Simulation summary

We ran r2SCAN on near-interface Si dangling bond (back bonds: 2 Si, 1 O) in HfO2 on Si(001) (0.6 Å into the Si from interface 2, the lower (001) face of Si against HfO2, total charge 0, reaction: among the atoms of Si-F + H2O, a step that breaks Si-F, Hf-O, O-Hf, Hf-O and O-H and forms Si-O, O-Hf, O-H, Hf-F and Hf-O) (remark: one path at one site in one model; a more direct path may be much lower; an end point may not be fully relaxed; not checked against measurements) and found that its ΔETS relative to a lone neutral passivated DB and H2O gas is 0.80 eV.